Calculated properties

Calculations on the initial uptake of TiBr4 with no inhibitor on bare TiN(100) versus amorphous SiO2 with 4.1 OH per nm² (precursor at 10 Pa) with transition-state theory on rev-vdW-DF2//r2SCAN+rVV10 (no better than guessing on published processes) (remark: this method missed its lab check on sticking probabilities; first steps on ideal surfaces, not a film's selectivity; one patch of a glass that a learned potential made; the reference surface relaxed to a lower form; the slab has a lower form; this approach missed its lab check on selectivity; uptake on SiO2 is rough; uptake on TiN(100) may be too high) yield a log10(rate on TiN(100) / rate on SiO2) at 250 °C of 4.0, a log10(rate on TiN(100) / rate on SiO2) at 400 °C of 4.2 and a log10(rate on TiN(100) / rate on SiO2) at 550 °C of 4.2.